{"formula": "zinc-blende InP", "sg": "F-43m", "case": "O on P's site, charge +1, no free-carrier scattering, 1e20 defects/cm³", "xc": "PBEsol (partly with r²SCAN force constants) + T-matrix and Boltzmann transport", "remark": "the same calculation in r2SCAN missed its lab check on dopants that give free carriers; the defect's scattering is probably a little low; the change in the bonds probably reaches beyond the atoms calculated", "⟨τ_ph-def⁻¹⟩ at 0.5 THz (IFC perturbation only) [ns⁻¹]": 0.0041, "⟨τ_ph-def⁻¹⟩ at 1 THz (IFC perturbation only) [ns⁻¹]": 0.28, "⟨τ_ph-def⁻¹⟩ at 1.5 THz (IFC perturbation only) [ns⁻¹]": 5.3, "⟨τ_ph-def⁻¹⟩ at 2 THz (IFC perturbation only) [ns⁻¹]": 45, "⟨τ_ph-def⁻¹⟩ at 3 THz (IFC perturbation only) [ns⁻¹]": 10}